Computed values

Crystal, Case, Theory, Remark, Result
O-decorated V_N near the interface between Si3N4 and the polar GaN surfaces, 1.4 Å from the N-face GaN (000-1) interface (interface 2) into the amorphous Si3N4, r2SCAN, one site in one model; not checked against measurements, "Eb(O) at constant q = +1 (vs. free O atom, Eb > 0 means bound) 7.82 eV; Eb(O) at constant q = 0 (vs. free O atom, Eb > 0 means bound) 7.44 eV; Eb(O) at constant q = -1 (vs. free O atom, Eb > 0 means bound) 8.20 eV; binding energy (BE) relative to gas-phase atomic O (EF − E_VBM = 0 in GaN, positive means bound) 7.82 eV; energy released on binding a free O atom with the Fermi level in the middle of the GaN band gap 7.82 eV; BE w.r.t. free O atom (positive = bound, EF at GaN CB edge) 8.20 eV"
"gallium dangling bond back-bonded to three N atoms with an O atom added, near the interface of Al2SiO5 on GaN(0001)", 0.8 Å into the GaN from its (0001) gallium-face interface with Al2SiO5 (interface 1), HISS, "one site in one model; the site was built around H, so may be tight; a lower structure may be missing; the passivant also bonds to other atoms; includes a wider rearrangement of the stack; not checked against measurements", "Eb(O) at constant q = 0 (vs. free O atom, Eb > 0 means bound) 4.75 eV; Eb(O) at constant q = -1 (vs. free O atom, Eb > 0 means bound) 7.76 eV; energy released on binding a free O atom with the Fermi level in the middle of the GaN band gap 4.28 eV; BE w.r.t. free O atom (positive = bound, EF at GaN CB edge) 7.69 eV"
"dangling bond on a Si atom bonded to three N, with O added, near the interface of Si3N4 on the polar orientations of Al0.25Ga0.75N", 1.0 Å from the N-face Al0.25Ga0.75N (000-1) interface (interface 2) into the amorphous Si3N4, HSE06, "one site in one model; the site was built around H, so may be tight; a lower structure may be missing; the passivant also bonds to other atoms; its rebonding leaves an atom further out short of a bond; not checked against measurements", "Eb(O) at constant q = +1 (vs. free O atom, Eb > 0 means bound) 5.30 eV; binding energy (BE) relative to gas-phase atomic O (EF − E_VBM = 0 in Al0.25Ga0.75N, positive means bound) 5.30 eV; energy released on binding a free O atom with the Fermi level in the middle of the Al0.25Ga0.75N band gap 5.30 eV"
triply Si-backbonded Si dangling-bond defect with additional O close to where HfO2 meets the (001) face of silicon, "0.7 Å deep in Si, interface 2, bottom Si(001)/HfO2 interface", HSE06, "one site in one model; the site was built around H, so may be tight; a lower structure may be missing; the passivant also bonds to other atoms; not checked against measurements", "Eb(O) at constant q = -1 (vs. free O atom, Eb > 0 means bound) 7.36 eV; Eb vs. free O atom (EF = EV of Si, positive if bound) 7.31 eV; binding energy Eb with respect to a free O atom (EF at Si mid-gap, Eb > 0 if bound) 7.36 eV; Eb vs. free O atom (EF = EC of Si, positive if bound) 7.36 eV"